crystal; space group; method; remark; ΔEf [eV per atom]; experimental value
MoS3Ta2Te3; Cm, monoclinic; PET-MAD-S 1.6 (machine-learned potential); doubtful: it includes the strain energy of another functional's geometry; -0.73; -
Co2IrRu3Ti2; Pmm2, orthorhombic; r²SCAN; doubtful: the cells may be in different spin or electronic states, so their differences needn't come from the stated change; -0.31; -
PtS3Se5Sn3; P3m1, trigonal; rev-vdW-DF2; -; -0.39; -
CuLa2OsSi4; Amm2, orthorhombic; r²SCAN; -; -0.66; -
NbMo2Ni; R-3m; PET-OMat-S (machine-learned potential); -; 0.30; -
copper aluminum disulfide; P42/m, tetragonal; r²SCAN; -; -0.83; -
ordered Zn0.4Cd0.6S0.6Se0.4; R3m, rhombohedral; SOGGA; doubtful: it includes the strain energy of another functional's geometry; -0.56; -
Mg2Ga; P-62c; SevenNet-0 (machine-learned potential); -; -0.13; formation enthalpy -35.1 kJ/mol (referred to solid Mg and solid Ga)
Ba2AuAg3Pb4; P-4m2; revTPSS; doubtful: it includes the strain energy of another functional's geometry; -0.27; -
GePb4Se3Te2; R-3m, rhombohedral; r²SCAN; -; -0.47; -
As2SbTe3; P-3m1; rev-vdW-DF2; -; -0.01; -
Ac2HfN2Te2; I4/mmm, tetragonal; mBEEF; -; -1.69; -